formula; symmetry; system; functional; remark; result
tetragonal Ge₄IrLa₂Ni₃; P4̄m2; -; DFT-r2SCAN; -; Curie temperature (Tc) 95 K
rhombohedral In₂IrMgO₆; R3; -; DFT-r2SCAN; -; absolute local spin moment on Ir including SOC 0.11 μB
YAuSi2; Cmcm; -; DFT-r2SCAN; -; "principal component of the electric field gradient at the gold site -8.79 ×10²¹ V/m²; asymmetry parameter η of the Au EFG tensor 0.67; magnitude of the Au quadrupole coupling constant 116 MHz; position of the highest-frequency peak in the gold NQR spectrum 62.4 MHz"
β-Ga₂O₃; C2/m; Hf_Ga center, 4i site at (0.34, 0, 0.19), under the growth conditions most favorable for the defect; r2SCAN with HSE06 band edges; further charges may be stable; ΔHf (EF = E_VBM + Eg/2) -0.59 eV
SiAs4Se8; F-43m; Si vacancy; DFT-HSE06; further charges may be stable; "(0/+2) defect level above the top of the valence band 0.04 eV; (0/+2) defect level below the bottom of the conduction band 0.99 eV; (−4/0) defect level above the top of the valence band 0.52 eV; (−4/0) defect level below the bottom of the conduction band 0.51 eV"
CaMgO2; Pnma; electrons; HSE06 with spin–orbit coupling; -; maximum PF/τ at 600 K with a Seebeck coefficient of at least 100 μV/K in magnitude 7.7 ×10¹⁰ W/(m K² s)
molybdenite (MoS₂); P6₃/mmc; Re_Mo–Hᵢ complex; DFT-HSE06; the donor level of Re_Mo is probably too deep; binding energy (isolated defects minus complex) for n-type limit, EF = Ec 0.59 eV
BaIr4Si4; I4/m; 193Ir Mössbauer spectrum; DFT-r2SCAN; -; "ΔEQ(Ir) 2.19 mm/s; principal component of the electric field gradient at the iridium site 13.7 ×10²¹ V/m²; asymmetry parameter η of the Ir EFG tensor 0.45"
TiNbRhIr; I-4m2; -; DFT-r2SCAN; -; "magnitude of the Ir quadrupole coupling constant 13.5 MHz; position of the highest-frequency peak in the iridium NQR spectrum 6.75 MHz"
orthorhombic Ag₃Au₂Zr₂; Cmmm; -; DFT-r2SCAN; -; "principal component of the electric field gradient at the gold site 20.2 ×10²¹ V/m²; asymmetry parameter η of the Au EFG tensor 0.18"
monoclinic Ba₂CoIr₃O₁₂; C2/m; -; r2SCAN+U; -; "second-order elastic constant C12 50.0 GPa; second-order elastic constant C13 88.8 GPa; second-order elastic constant C22 171 GPa"
Cmc21 Bi2SiO5(100) on I41/amd In2S3(001); -; -; r2SCAN+rVV10 with HSE06 band edges; this method missed its lab check; conduction band offset ΔEc (positive if lower in In₂S₃) 0.80 eV
tetragonal AgFSeSr; P4/nmm; -; HSE06 with spin–orbit coupling; -; "intrinsic Seebeck coefficient along the a axis at 900 K -476 μV/K; intrinsic c-axis thermopower at 900 K -1182 μV/K"
rhombohedral As₂Ge₄Te₇; R3̄m; n-type carriers; r2SCAN with spin–orbit coupling; The undoped crystal's own electrons and holes change the coefficient by 10 μV/K or more up to 10¹⁹ per cm³ at 300 K, up to 10²⁰ at 600 K and up to 10²⁰ at 900 K, and the second set's often at heavier doping and lower temperature too. Those values, of which some even have their sign reversed, hang on the gap, and on giving electrons and holes the same relaxation time. r2SCAN can close a real gap; Seebeck coefficient at 300 K and a carrier concentration of 1e+18 cm⁻³ 18 μV/K
monoclinic BiPtY₄; P2₁/m; -; DFT-r2SCAN; -; average volume per atom 28 Å³/atom
orthorhombic GeMn₂W; Pmmm; -; r2SCAN with spin–orbit coupling; -; Mn orbital moment for magnetization along the a axis 0.050 μB